Computed values

Crystal & System & Functional & Remark & ΔE_seg for the most stable segregation site, bulk Ru substitutional reference (negative = attractive) [eV] \\
\hline
Ru Σ7 (0001) twist GB (hcp) with Si & Γ = 1/1.33 atoms/nm² & r2SCAN & this method missed its lab check & -0.62 \\